Simulation summary

Within PBEsol on HSE06 geometries, vanadium substituting for silicon in β-SiC (3C polytype, charge 0, spin 1/2, about D2d symmetry, nucleus: V with 4 C at 1.96 Å, part of the defect and with the most spin) (remark: transition-metal guests' couplings missed their lab check; not a gapped ground state in this method; the orbital term is left out, and may be large) is found to have an isotropic ⁵¹V hyperfine coupling constant of -39.1 MHz and an A_dip(⁵¹V) (A_∥ = A_iso + 2A_dip) of -59.0 MHz. An O atom (bonded to 2 In and 1 Ga; 2.26 Å from the defect) at an O vacancy holding one H (charge -1; as H on metal; the missing O was bonded to 3 In; nearest metals In at 1.7 Å, In at 1.8 Å, In at 2.2 Å, Zn at 3.1 Å and In at 3.2 Å) in amorphous InGaZnO4 was studied in r2SCAN meta-GGA (remark: not checked against measurements; a learned potential made the glass; it may ionize in a larger cell; metals trap two of the electrons, and in HSE06 such forms are almost never as stable as charge +1; without the cell's charged background, about 0.2 eV higher per unit of positive charge; with the core hole its sign may differ), where its initial-state O 1s core-level binding energy shift relative to the O average in the defect-free film equals -0.19 eV and its change in the atom's initial-state O 1s binding energy on introducing the defect equals -0.39 eV. Within r2SCAN meta-GGA, Mo2C (Pbcn) (ζ-Fe2N-type structure, axes a < c < b, in tension along [100], other stresses relaxed) is found to have a stored elastic energy at 1% elongation of 1.3 meV per atom, a stored elastic energy at 2.5% elongation of 7.4 meV per atom, a stored elastic energy at 5% elongation of 27.2 meV per atom, a stored elastic energy at 7.5% elongation of 56.1 meV per atom, a stored elastic energy at 10% elongation of 91.6 meV per atom and a stored elastic energy at 12.5% elongation of 131.6 meV per atom. An N atom (bonded to 4 Ti at 1.97 to 2.23 Å and 1 La at 2.36 Å; bonded to the added La; in the electrode's outer plane) at La on Ti's site (1.0 Å outside the electrode's outer plane) in a stack of monoclinic HfO2(010) slab contacted on both sides by TiN(001) was studied in r2SCAN ΔSCF (remark: atoms' shifts narrowly missed their lab check; one small model of the interface; the stack has a lower, rebuilt form; includes a wider rearrangement of the stack), where its N 1s core-electron binding energy (CEBE) from the Fermi level, with one-line calibration to experiment equals 396.26 eV and its ΔE_B(N 1s) relative to the electrode-interior average without the defect equals -0.78 eV. the reaction Al(CH3CH(CH2)CH3)(Cp)* → Al(CH3CH(CH2)CH3)* + (Cp)* on Al-terminated Ni2Al3(10-11) was studied in optB88-vdW//rev-vdW-DF2 (remark: this method puts whole depositions too far uphill), where its Δ_rE for separately adsorbed species equals -0.98 eV. Within r2SCAN+rVV10, isolated Rh(ads) at step B (triangular microfacet) of Ag(111) (remark: this method missed its lab check on barriers; the adatom is metastable, as it's lower once it enters or rearranges the surface) is found to have an upper-terrace diffusion barrier (hopping) of 0.032 eV, a diffusion barrier for hopping along the lower step edge of 0.437 eV, a step-edge crossing barrier for a downward hop, referenced to the adatom at the upper edge of 0.649 eV, an E_ES (hopping), descent saddle relative to terrace saddle of 0.580 eV, a descent saddle-point energy for the exchange mechanism, relative to the upper-edge adsorption site of 0.005 eV and an E_ES (exchange), descent saddle relative to terrace saddle of -0.063 eV. Within RPBE//rev-vdW-DF2, Co(Me-amd)2 adsorbed on Co/Si-terminated CoSi(100) precovered with 5.1 CH3 per nm² (1.56 nm² cell, Me-amd: N,N'-dimethylacetamidinate) (remark: the same calculation in rev-vdW-DF2 missed its lab check on clean surfaces) is found to have an energy of adsorption (negative = exothermic) of 0.34 eV and an adsorption energy penalty vs. the clean surface (positive = weaker binding) of 2.76 eV. 2H-MoTe2 (P63/mmc) with Ta on 4.17% of the Mo sites (5.4×10²⁰ cm⁻³) (bulk layered crystal, periodic array of neutral dopants, at the undoped r2SCAN+rVV10 lattice, no spin-orbit coupling) was studied in LAK on r2SCAN+rVV10 geometries (remark: the same calculation in HSE06 missed its lab check), where its c-axis optical effective mass of the pure host with the Fermi level rigidly shifted to give the same hole density equals 1.98 m_e and its optical effective mass in the plane normal to c of the pure host with the Fermi level rigidly shifted to give the same hole density equals 0.984 m_e. Within optB88-vdW//rev-vdW-DF2, the reaction Ti(N(CH3)2)2* → Ti(CH3NCH2)(N(CH3)2)* + H* on Si/Ti-terminated Ti5Si3(0001) (remark: the same calculation in rev-vdW-DF2 missed its lab check; the program warned about an electronic state) is found to have an activation barrier relative to the adsorbed reactant of 0.04 eV. Within HSE06 hybrid DFT, Ge on In's site in InAlP2 (P-4m2) (with the pure elements as reservoirs) (remark: a lower state may be missing; not checked against measurements) is found to have a formation energy for E_F in the middle of the band gap of 0.85 eV, a favoured charge state with the Fermi energy at the middle of the band gap of 1 e, an E_f(q = +1, E_F = E_VBM) of -0.28 eV, an E_f(q = 0, E_F = E_VBM) of 1.59 eV and an E_f(q = -1, E_F = E_VBM) of 3.76 eV. The recoil ejection of MoN from the surface of initially bare Mo(100), then modified (added N: 1.3 per nm²) (kick along the outward normal to the group MoN as a whole with ligands that it shared with its neighbours, which has 9 Mo-Mo and 4 N-Mo bonds to the surface and whose Mo lies 0.60 Å below the highest atom, 0.79 nm² cell at 0 K, one trajectory after a recoil of 8.047 eV, the departing fragment being the kicked atoms with any ligands that hung on them, less any that have broken away) was studied in r2SCAN molecular dynamics, where its inward force on the departing fragment at 15.04 fs equals 4.64 eV/Å, its inward force on the departing fragment at 30.85 fs equals 4.40 eV/Å, its inward force on the departing fragment at 53.29 fs equals 0.04 eV/Å, its inward force on the departing fragment at 75.75 fs equals 1.77 eV/Å, its inward force on the departing fragment at 101.01 fs equals 3.94 eV/Å and its inward force on the departing fragment at 145.92 fs equals -2.28 eV/Å. the gas-phase reaction Al(C2H5)3 + CH3CH2OH → Al(CH3CH2O)(C2H5)2 + C2H6 was studied in ωB97M-V//ωB97X-D3(BJ), where its Eckart tunneling correction factor for the highest transition state at 100 °C equals 1, its Eckart tunneling correction factor for the highest transition state at 200 °C equals 1, its Eckart tunneling correction factor for the highest transition state at 300 °C equals 1 and its Eckart tunneling correction factor for the highest transition state at 400 °C equals 1. The reaction Si-CH3 + HBr → Si-Br + CH4 of one molecule with one Si-CH3 bond in Si30C10O55H30 model of organosilicate glass (SiCOH) with a methyl-to-silicon ratio of 1:3 (at one 1.84 Å bond picked for a low product, with the attacked Si bonded to 3 O and 1 C, and the leaving C to 3 H and 1 Si at angles of 111°, 111° and 111° to the bond) was studied in rev-vdW-DF2 on r2SCAN+rVV10 geometries (remark: not checked against measurements; the glass is a bond-switching model), where its encounter complex energy relative to the infinitely separated molecule and glass equals -0.47 eV. GaMe3 adsorbed on α-cristobalite SiO2(101) with 4.9 OCH3 per nm² (coverage 0.61 per nm², reacted: split into GaC2H6 (on O) and C2H6 (with CH3 from the surface, unbound), 1 Ga-C bond opened) was studied in r2SCAN+rVV10 (remark: not checked against measurements; other products may be lower), where its reactive adsorption energy from the gas (negative if exothermic) equals -2.37 eV. Gallium impurity atoms dissolved in AlRu (Pm-3m) (rich limits set by the pure elements or spontaneous vacancies, ignoring other compounds) was studied in RPBE on r2SCAN geometries (remark: the same calculation in r2SCAN missed its lab check; this route is in doubt), where its Ru-rich equilibrium activation enthalpy of diffusion via V_Ru, with its most stable site as the zero of energy equals 4.66 eV, its equilibrium activation energy Q for diffusion via Al vacancies in the Ru-rich limit, measured from its lowest-energy site equals 5.08 eV, its equilibrium activation energy Q for diffusion via Ru vacancies in the Al-rich limit, measured from its lowest-energy site equals 2.36 eV and its Al-rich equilibrium activation enthalpy of diffusion via V_Al, with its most stable site as the zero of energy equals 7.86 eV. Si-Si bond scission by HF(aq) in SiF3-Si(SiH3)(GeH3)2 (a molecular model of SiGe) (3 further explicit waters, etchant at 1 mol/L, associative path) was studied in ωB97M-V/SMD//B3LYP-D4 (remark: this method missed its lab check; B3LYP-D4 and ωB97M-V disagree, so the saddle may be misplaced; a lower path may exist), where its gas-phase electronic term ΔE‡_gas of the Gibbs energy of activation at 25 °C equals 74.9 kJ mol⁻¹, its continuum solvation contribution to ΔG‡ at 25 °C equals -44.6 kJ mol⁻¹, its ΔZPVE term in ΔG‡ (25 °C) equals 4.0 kJ mol⁻¹, its thermal contribution to the activation enthalpy (excluding zero-point energy) at 25 °C equals 1.8 kJ mol⁻¹ and its entropy term (-TΔS) of the free energy barrier at 25 °C equals 47.3 kJ mol⁻¹.